Simulation summary

Na3AlP2 [Ibam]
functional: r²SCAN+rVV10
highest photoelastic stress coefficient: 18.73 per TPa
maximum acousto-optic figure of merit M_2 for longitudinal waves: 5.38 10⁻¹⁵ s³/kg
largest Brillouin scattering figure of merit n⁷p²/ρv: 159 10⁻⁹ m² s/kg